First-principles data

According to transition-state theory on HSE06-D3(BJ)//r²SCAN+rVV10, the etch step (*O)3SiF + HF(g) + HF(g) → (*O)2SiF2 + *OH + HF(g) (HF breaking the Si-O back bond, with a second HF as the proton's relay) on amorphous SiO2 with 4.1 F per nm² (at the Si that starts bonded to F at 1.56, O at 1.61, O at 1.62 and O at 1.64 Å, whose 1.64 Å bond breaks, 1.45 nm² cell) (remark: r2SCAN+rVV10 missed its lab check on barriers; one patch of a glass that a learned potential made; one site of one small amorphous model; the surface is metastable, as it has a lower form) has a base-10 logarithm of the first-order rate constant in s⁻¹ for reaction of the adsorbed reactant at 25 °C of -3.0, a base-10 logarithm of the first-order rate constant in s⁻¹ for reaction of the adsorbed reactant at 250 °C of 3.4 and a base-10 logarithm of the first-order rate constant in s⁻¹ for reaction of the adsorbed reactant at 600 °C of 6.7.
At the PBE0-D3(BJ)//ωB97X-D3(BJ) level, the association complex formed by TaH2(CH3)Cl2 and AlH3 in the gas phase before they exchange ligands to yield TaH3Cl2 and AlH2(CH3) (singlet state) (remark: not checked against measurements) shows a 298 K enthalpy referenced to the isolated reactants of -154.5 kJ mol⁻¹.
According to r²SCAN, near-interface V_Ga, fully strained (pseudomorphic) Al0.25Ga0.75N on GaN(0001) (1.6 Å into the GaN from interface 2 (N-face (000-1) GaN against Al0.25Ga0.75N), site bonded to 4 N) (remark: one site in one model; the same calculation in HSE06 missed its lab check) has a spacing of the (q/q−1) and (q+1/q) charge transition levels, U_eff = ε(q/q−1) − ε(q+1/q), at q = -1 of 0.43 eV and a spacing of the (q/q−1) and (q+1/q) charge transition levels, U_eff = ε(q/q−1) − ε(q+1/q), at q = -2 of 0.42 eV.
According to r²SCAN, Fe on Ni's site in Ni2Al3 (P-3m1) (remark: not checked against measurements) has a defect formation energy of dissolved Fe, chemical potentials fixed by bulk Fe and bulk Ni of 1.60 eV.
At the PBE0-D3(BJ)/SMD//B3LYP-D4 level, the reaction of HF with Hf(OH)3–OHf(OH)3 (model compound for HfO2) that cleaves the Hf–O linkage in aqueous solution (1 further explicit water, [etchant] = 1 M, path with the metal binding the incoming group first) (remark: this method missed its lab check; the change with temperature is unreliable; the metal has fewer neighbors than in many solids, so may react far more easily than its film; the metal may hold too few waters; ωB97M-V's barriers on metals are below measured ones; forms with a further bridge, which can be much lower, were left out) shows a base-10 logarithm of the per-bond Eyring rate in s⁻¹ at 80 °C and an etchant concentration of 1 mol L⁻¹ of 3.6.
At the rev-vdW-DF2 level, CH3CH2OH* → CH3CHOH* + H* on Ru(0001) precovered with 4.9 C2H5/nm² (in-plane cell area 1.02 nm²) (remark: this method missed its lab check on clean surfaces' barriers; the layer has a lower arrangement that the search missed; the barrier may be too high, as the path starts above the reactants' lowest state; the search may have missed a lower arrangement of the layer) shows a barrier height from the adsorbed reactant to the transition state of 1.13 eV, an E_a,rev (from separately adsorbed products) of 0.86 eV, an E_TS relative to the gas-phase reactant of 0.51 eV and a transition-state destabilization relative to the clean surface, both energies referenced to the gas (positive = less stable) of 0.71 eV.
According to CCSD(T)//ωB97X-D3(BJ), the gas-phase protolysis W(NH2)2Cl4 + NH3 → W(NH2)3Cl3 + HCl (remark: the same calculation in ωB97M-V missed its lab check on activation energies; its basis overbinds saddles with such heavy atoms, so the barrier is probably too low) has a relative enthalpy ΔH of the singlet TS in step 2 of 2 at 298 K (separated reactants as zero) of 9.9 kJ mol⁻¹.
According to r²SCAN ΔSCF on r²SCAN+rVV10 geometries, an O atom (bonded to C; one of 5 alike) of intact adsorbed Cr(CO)6 on pristine NiSi(010) in the Pnma setting with b as the smallest lattice parameter (surface coverage 0.89 nm⁻²) (remark: not checked against measurements; the thin slab distorts; the surface is metastable, as it has a lower form; at best metastable, as a reacted form is lower) has a BE(O 1s) + Φ(adsorbate-free surface) − BE(O 1s, O bonded to C in Cr(CO)6 gas) of -2.39 eV, an O 1s BE shift, initial-state part (adsorbate-free surface WF added, reference: O bonded to C in gas-phase Cr(CO)6) of -0.54 eV and an O 1s BE shift due to final-state effects, referenced to O bound to C in Cr(CO)6 vapor (WF of the adsorbate-free surface added to the BE) of -1.85 eV.
According to HSE, N on O's site in MgO (Fm-3m) (net spin 1 μB at charge +4 and 0 μB at charge +3) (remark: it has rearranged away from the named sites; an unsure charge correction) has a configuration-coordinate difference ΔQ between the q = +4 and q = +3 equilibrium geometries of 1.52 amu^½ Å and a peak atomic displacement for the +4/+3 charge-state pair of 0.18 Å.
According to HSE06 on r²SCAN geometries, an O atom (bonded to 3 Ga; 3.51 Å from the defect) at interstitial H (charge -1; as a hydroxyl; nearest metals Zn at 2.5 Å, Zn at 2.5 Å, Ga at 2.6 Å, Ga at 2.6 Å and Ga at 2.9 Å) in In-Ga-Zn oxide (amorphous, 1:2:1 metal atomic ratio) (remark: such values missed their lab check; a learned potential made the glass; metals trap two of the electrons, and in HSE06 such forms are almost never as stable as charge +1; includes a lasting rearrangement of the glass) has a ¹⁷O quadrupolar coupling constant C_Q of 5.09 MHz.
According to r²SCAN, an O atom (bonded to 3 In; to 4 In without the defect; 2.35 Å from the defect) at an O vacancy (charge +2; the missing O was bonded to 4 In; nearest metals In at 2.0 Å, In at 2.6 Å, In at 2.6 Å, In at 2.7 Å and In at 3.6 Å) in amorphous In-Ga-Zn oxide (In:Ga:Zn = 4:1:1) (remark: not checked against measurements; a learned potential made the glass; includes a lasting rearrangement of the glass; without the cell's charged background, about 0.2 eV higher per unit of positive charge; with the core hole its sign may differ) has an O 1s XPS binding energy shift (initial-state approximation) referenced to the mean of all O sites in the defect-free film of 0.07 eV and an initial-state chemical shift of the O 1s XPS binding energy from the same atom's defect-free value of -0.03 eV.
According to HSE, Re on Al's site in α-Al2O3 (R-3c) (net spin 1 μB at charge -3 and 0 μB at charge -4) (remark: one charge is never the lowest (negative U); an unsure charge correction; such energies were too low in their lab check) has a vertical excitation energy from the defect level to the CBM, initial charge state -4 of 2.56 eV and a photon energy of vertical emission on hole capture at charge -4, if radiative of 5.56 eV.
At the HSE level, a vacancy of As next to interstitial H in zinc-blende GaAs (F-43m) (net spin 1 μB at charge -1 and 0 μB at charge -2) (remark: one charge is never the lowest (negative U); the same atoms are lower as another defect; such energies were too low in their lab check) shows a vertical excitation energy from the defect level to the CBM, initial charge state -2 of 0.73 eV and a photon energy of vertical emission on hole capture at charge -2, if radiative of 0.62 eV.
At the harmonic transition-state theory on optB88-vdW//rev-vdW-DF2 level, the reaction CH2N(CH2)CH2* → CH2N(CH)CH2* + H* on Pt(111) (remark: the same calculation in rev-vdW-DF2 missed its lab check on barriers) shows a log10 k_f(200 °C) in s⁻¹ of -3.6, a log10 k_f(300 °C) in s⁻¹ of -0.6, a log10 k_f(400 °C) in s⁻¹ of 1.4 and a log10 of the backward rate constant in site⁻¹ s⁻¹ at 300 °C and unit coverages of 6.7.
According to GGA-PBEsol, the [1-10] step on the (110) surface of Ir (Fm-3m) (obtained from the unreconstructed stepped (3 3 -1) surface with single-layer steps and 5.8 Å terraces) (remark: the same calculation in r2SCAN+rVV10 missed its lab check; not converged with the slab's thickness or the k-mesh; the unreconstructed terrace may be unstable against steps) has an energy to form one repeat length of step edge of -97 meV and a step energy per unit length of -35.7 meV/Å.
At the r²SCAN ΔSCF level, Mg on Ga's site next to Si on Ga's site in β-Ga2O3 (C2/m) (charge 0, on the Ga site with 6 O at 1.94 to 2.07 Å and the Ga site with 4 O at 1.84 to 1.87 Å, atom: O with 1 Si at 1.63 Å, 1 Ga at 1.87 Å and 1 Mg at 2.09 Å, 1.6 Å from the defect) (remark: such values missed their lab check) shows an O 1s core-level shift relative to the same site in the perfect crystal of 0.57 eV, an O 1s BE shift referenced to the mean over O sites in the pristine host of 0.69 eV, an O 1s initial-state CLS vs. the equivalent site in defect-free bulk of 0.10 eV and a final-state contribution to the O 1s core-level shift relative to the same site in the perfect crystal of 0.47 eV.
At the HSE06 on r²SCAN geometries level, 3C-SiC (F-43m) with Zn on 3.12% of the C sites (1.5×10²¹ cm⁻³) (periodic array of neutral dopants, at the undoped r2SCAN lattice, no spin-orbit coupling) (remark: not checked against measurements; the valence band edge is ill-defined) shows a computed mean energy of the second-lowest majority-spin Zn p level in the gap (above the valence band edge) of 1.37 eV, a computed bottom of the second-lowest majority-spin Zn p level in the gap (above the valence band edge) of 1.37 eV, a computed top of the second-lowest majority-spin Zn p level in the gap (above the valence band edge) of 1.37 eV, a filling of the second-lowest majority-spin Zn p level in the gap of 100 % and a share on Zn of the second-lowest majority-spin Zn p level in the gap of 26 %.
At the r²SCAN level, a recoiling As atom in InGaAs2 (CuAu-ordered zinc blende structure, bonded to 2 Ga and 2 In, 144-atom cell at 0 K, kicked about 3° off [111], 70° from pointing at a bonded neighbour, on a line that passes 2.2 Å from the As atom 3.3 Å ahead, one trajectory after a recoil of 9.95 eV) (remark: not checked against measurements) shows a total formation energy of the relaxed residual defects of 5.49 eV.
At the r²SCAN+rVV10 level, the ligand transfer F* + SiCl4 → Cl* + SiFCl3, which hands Cl to a top Hf atom (originally bonded to 6 F; already with 1 Cl in place of as many F) on HfF4 (100) (surface area of 1.52 nm² per cell) (remark: not checked against measurements) shows a reactant adsorption energy before reaction (negative means binding) of -0.59 eV, an energy change of reaction, separated reactants to products after desorption of -0.01 eV, a reaction energy to the adsorbed products, referenced to the separated reactants, excluding desorption of -0.53 eV and an E_des of the gaseous product of 0.52 eV.
At the HSE06 + one-dimensional multiphonon theory level, the Ca-vacancy pair (Ca_{Hf}–V_{O}) in m-HfO2 (3-coordinate O site, mean O–Hf bond length 2.08 Å, spin-only moments 1 μB (charge +1) and 0 μB (charge 0)) (remark: one charge is never the lowest (negative U); the host also self-traps holes; from an extrapolated curve; near or past the s-wave limit, so it only shows fast capture; such values missed their lab check badly, and real capture can be far faster) shows a direct nonradiative multiphonon hole capture cross section at T = 300 K, initial charge state 0 of 7e-15 cm², a direct nonradiative multiphonon hole capture cross section at T = 150 K, initial charge state 0 of 5.2e-15 cm², a direct nonradiative multiphonon hole capture cross section at T = 450 K, initial charge state 0 of 8.4e-15 cm², a direct multiphonon rate coefficient for hole capture at T = 300 K into the defect with initial charge q = 0 of 4.6e-08 cm³/s and an activation energy of the hole capture cross section near 300 K for charge state 0 of 0.01 eV.
According to ωB97X-D3(BJ), gaseous Nb(C2H5)(CH3)2Cl2 has a permanent electric dipole moment (μ) of 0.48 D.
According to HSE06 on r²SCAN geometries, an O atom (bonded to 2 In and 2 Zn at 2.00 to 2.22 Å) (the lower in coupling of 2 such) in a-In-Zn-O (cation ratio In:Zn = 1:2) (melt-quench model no. 7, without defects) (remark: such values missed their lab check; a learned potential made the glass) has a ¹⁷O quadrupolar coupling constant C_Q of -2.94 MHz.
At the r²SCAN+rVV10 on rev-vdW-DF2 geometries level, an ordered monolayer of the carboxylic acid C8H8O2 (R-COOH → RCOO* + ½ H2, R = benzyl) on clean W(110) (areal density 3.54 nm⁻², 1-molecule supercell) (remark: not checked against measurements) shows a monolayer formation energy per molecule from the uncoated substrate and the vapor (negative values favorable) of -2.83 eV and a work function of the bare surface of 5.02 eV.
At the DD-PBE0 on HSE06 geometries level, the Ge-Hf pair (Ge_{Zr}–Hf_{Zr}) in monoclinic ZrO2 (charge -1, spin 1/2, about C1 symmetry, nucleus: O with 1 Ge at 1.84 Å, 1 Zr at 2.07 Å and 1 Hf at 2.15 Å, 1.84 Å from the atom with the most spin) (remark: this charge is never the stable one) shows an a_iso(¹⁷O) of -48.3 MHz, a uniaxial hyperfine constant b of the oxygen-17 nucleus (A∥ = a + 2b) of -13.4 MHz, a ¹⁷O quadrupolar coupling constant C_Q of -3.83 MHz and an atomic spin population (Voronoi partitioning) of 0.077 electrons.
At the HSE level, the Hf-Mg pair (Hf_{Si}–Mg_{Si}) in beta-Si3N4 (P63/m) (charge -1, spin 1/2, about Cs symmetry, nucleus: Hf with 5 N at 1.98 to 2.64 Å, part of the defect, 1.98 Å from the atom with the most spin) shows an atomic spin population (Voronoi partitioning) of -0.005 electrons, a local s-channel spin population (PAW-sphere projection) of -0.001 electrons, a PAW-sphere p spin population of the atom of 0.004 electrons and a d-orbital spin population in the atom's PAW sphere of -0.014 electrons.
At the r²SCAN molecular dynamics level, the recoil ejection of Cl from the surface of Si(110), with one H on each top Si atom, then modified (added HCl: 1.6 per nm²) (kick along the outward normal to the Cl atom, which has 1 Cl-Si bond to the surface and is outermost, 1.25 nm² cell at 0 K, one trajectory after a recoil of 4.276 eV, the departing fragment being the kicked atoms with any ligands that hung on them, less any that have broken away) shows a perpendicular kinetic energy of the ejecting fragment, t = 221.21 fs of 0.17 eV.
According to optB88-vdW//rev-vdW-DF2, the reaction SiH4* → SiH3* + H* on Co/Si-terminated CoSi(100) precovered with 0.6 iPr-dad per nm² (1.56 nm² cell, iPr-dad: 1,4-diisopropyl-1,4-diazabutadiene) (remark: not checked against measurements; an adsorbed state may be short-lived) has a reaction energy relative to isolated adsorbed species, without coadsorbate interactions of -0.41 eV.
According to ωB97X-D3(BJ), gaseous Hf(SiF3)F3 (remark: a species has a lower isomer) has a permanent electric dipole moment (μ) of 2.47 D.
At the r²SCAN+rVV10 level, an isolated W adatom on strained Al(111) (in-plane ε_xx = ε_yy = −1.5%) (remark: not checked against measurements; the adatom is metastable, as it's lower once it enters or rearranges the surface) shows a lowest hopping diffusion barrier of 0.121 eV and an E_a (exchange mechanism, adatom with surface atom) of 0.551 eV.
At the RPBE level, F diffusion along the fcc Rh Σ3[1-10](111) STGB (remark: the same calculation in r2SCAN missed its lab check) shows a migration barrier of the F_Rh–V_Rh complex in the [1-10] direction of 1.64 eV, a migration barrier of the F_Rh–V_Rh complex in the [11-2] direction of 1.64 eV, a barrier to interstitial diffusion of F along [1-10] of 0.68 eV and a barrier to interstitial diffusion of F along [11-2] of 0.68 eV.
According to r²SCAN, an unsupported (0001) film with a thickness of 0.71 nm, made of WC (P-6m2) (5 atomic layers, W-terminated on both sides, ordered N adlayer of 6.8 atoms/nm² on the top surface) has an optimized spacing between layers 1 and 2, counted from the top surface of 1.438 Å, an optimized spacing between layers 2 and 3, counted from the top surface of 1.404 Å and an optimized spacing between layers 3 and 4, counted from the top surface of 1.452 Å.
At the LAK ΔSCF on r²SCAN geometries level, an O atom (neighbours Ga at 1.83 Å (which has 4 O), Ga at 1.83 Å (4 O), Zn at 2.00 Å (5 O)) in amorphous Ga-Zn oxide (Ga:Zn = 1:2) (defect-free, quenched sample 4) (remark: not checked against measurements; a learned potential made the glass) shows an O 1s BE shift vs. mean O BE of the defect-free film of 0.14 eV.